We ran GGA-PBEsol on a (100) film of KNa2VO4 (about 14 Å thick (on the ordered crystal's own axes), with Se for the outermost O) and found that its electron affinity (EA) is 4.45 eV.
When the (11-20) surface plane of Sr2CN2F2 (P-3m1, No. 164) (8.0 Å thick film) is calculated with optB88-vdW, the electron affinity (EA) is 1.58 eV.
When the (001) surface plane of RbAu2AsS4 (I222, No. 23) (8.6 Å thick film) is calculated with HISS, the electron affinity (EA) is 3.30 eV.
When the (010) surface plane of Pb4SSeTe2 (Cm, No. 8) (11.0 Å thick film) is calculated with vdW-DF3-opt1, the electron affinity (EA) is 4.21 eV.
When the (100) surface plane of BeHgZnS3 (Imm2, No. 44) (3.7 Å thick film) is calculated with GGA-PBEsol, the electron affinity (EA) is 3.55 eV.
We ran r2SCAN meta-GGA on the (110) surface plane of Pb3Sn2SeTe4 (I4/mmm, No. 139) (9.5 Å thick film) and found that its electron affinity (EA) is 3.73 eV.
When the (110) surface plane of K2MnHgCl6 (P-1, No. 2) (14.4 Å thick film) is calculated with r2SCAN+rVV10 (remark: not the ground state), the electron affinity (EA) is 4.05 eV.
We ran MVS on the (001) surface plane of Pb7Se6Te (C2/m, No. 12) (9.6 Å thick film) and found that its electron affinity (EA) is 3.22 eV.